At the PBE level, Cs₄I₁₂Pb₃Sn in #87 shows an E_mix (ref. CsSnI₃ and CsPbI₃, both P4/mbm) of 0.519 meV/atom and a directionally averaged hole effective mass (harmonic mean) of 0.202 m_0.